## CaHgCl₄ (space group I4₁/a, #88)
G0W0 from r2SCAN (with r2SCAN's spin-orbit coupling added) results
theoretical least direct gap by G0W0 with spin-orbit coupling: 4.95 eV
theoretical excess of the least direct gap over the band gap by G0W0 with spin-orbit coupling: 0.00 eV

## Ti₃RhH (space group P4₂/mmc, #131)
r2SCAN+rVV10 results
energy of formation: -0.45 eV per atom

## Ru₂NbGa (space group I4/mmm, #139)
r2SCAN results
density: 10.39 g/cm³
energy above competing phases: 19 meV/atom
cohesive energy: 6.03 eV/atom
states at Fermi level: 0.02 per eV per atom

## Mg₃In₂N₄ (space group P3̄m1, #164)
r2SCAN, of the electrons alone, at long wavelengths results
refractive index: 2.646
birefringence: 0.120

## Ca₄AsCl₅ (space group R3̄m, #166)
r2SCAN results
volume: 27.4 Å³ per atom

## KBa₂Bi₃O₉ (space group P3̄m1, #164)
HSE06 results
density: 7.57 g/cm³

## potassium methanoate (KHCO₂) (space group Imm2, #44)
HSE06 results
theoretical least direct gap: 6.86 eV

## orthorhombic CaCl2 (space group Pnnm), temperature: 300
Boltzmann equation in PET-MAD, on a structure that the potential relaxed and DFT didn't results
share of the lattice thermal conductivity that is tunnelling between modes at 300 K by the Boltzmann equation in a learned potential: 11 %
share of the heat-carrying phonons' scattering that is by four-phonon collisions at 300 K by the Boltzmann equation in a learned potential: 23 %
free path beyond which half of the heat is carried at 300 K by the Boltzmann equation in a learned potential: 3.7 nm

## LaTh (space group Fd3̄m, #227)
PBEsol, Reuss's bound at 300 K results
Reuss bulk modulus at 300 K by PBEsol: 40.2 GPa

## Li2CaSiO4 (space group Cm)
r2SCAN results
largest coupling of a longitudinal thickness vibration: 4.2 %
largest longitudinal piezoelectric strain coefficient: 13.8 pC/N
largest longitudinal piezoelectric stress coefficient: 0.74 C/m²
largest transverse coefficient e31,f of a clamped film: 1.47 C/m²
largest longitudinal piezoelectric voltage coefficient: 101.6 mV m/N
largest harvesting figure e31,f²/ε: 19.7 GPa

## NaBaScH₆ (space group P6̄, #174)
r2SCAN+rVV10 results
density: 3.14 g/cm³
cohesive energy: 2.90 eV/atom

## Na₂SrCdSb₂ (space group Pmc2₁, #26), temperature: 300
Boltzmann equation in PET-MAD, on a structure that the potential relaxed and DFT didn't results
mean lattice thermal conductivity at 300 K by the Boltzmann equation in a learned potential: 0.67 W/(m K)
lattice thermal conductivity in its best direction at 300 K by the Boltzmann equation in a learned potential: 0.85 W/(m K)
lattice thermal conductivity in its worst direction at 300 K by the Boltzmann equation in a learned potential: 0.46 W/(m K)
ratio of the best direction's lattice thermal conductivity to the worst's at 300 K by the Boltzmann equation in a learned potential: 1.84
mean lattice thermal conductivity with one isotope of each element at 300 K by the Boltzmann equation in a learned potential: 0.67 W/(m K)
mean width of the phonons, as a share of their frequency, at 300 K by the Boltzmann equation in a learned potential: 3.6 %

## wurtzite zinc monoselenide (space group P6₃mc, #186)
r2SCAN results
largest coupling of a longitudinal thickness vibration: 0.0 %
largest longitudinal piezoelectric strain coefficient: 0.8 pC/N
largest longitudinal piezoelectric stress coefficient: 0.05 C/m²
largest transverse coefficient e31,f of a clamped film: 0.07 C/m²
largest longitudinal piezoelectric voltage coefficient: 9.2 mV m/N
largest harvesting figure e31,f²/ε: 0.1 GPa

## SbAsO₄ (space group P2₁/m, #11)
r2SCAN+rVV10 results
density: 4.94 g/cm³
energy above competing phases: 30 meV/atom
cohesive energy: 4.29 eV/atom

## LaGeSi (space group I4̄m2, #119)
PBEsol results
logarithmic mean energy of the phonons that couple: 12.8 meV
London penetration depth without defects: 53 nm
coherence length without defects: 116 nm
spread of the superconducting gap over the Fermi surface: 37 %
product of λ and the phonons' mean square energy: 282 meV²

## GeIr₂Se₂S (space group P2₁, #4)
r2SCAN+rVV10 results
net moment: 0.00 μB per atom